DFT results

Calculations on La2WO6 (P2_12_12_1) (-1% uniaxial deformation along [010]) with PBE0@PBE yield a calculated smallest direct gap of 5.878 eV.